Calculated properties

compound; case; method; remark; substrate workfunction (WF) before SAM deposition [eV]
bare Al(111) substrate; ordered monolayer of the carboxylic acid C12H24O3 (R-COOH → RCOO* + ½ H2, R = 11-hydroxyundecyl), molecular coverage 4.15 nm⁻², 2 per periodic cell; BEEF-vdW on rev-vdW-DF2 geometries; not checked against measurements; 4.27
bare Ir(111) substrate; ordered monolayer of the carboxylic acid C12H24O2 (R-COOH → RCOO* + ½ H2, R = undecyl), molecular coverage 5.24 nm⁻², 1 per periodic cell; r2SCAN+rVV10 on rev-vdW-DF2 geometries; not checked against measurements; 5.64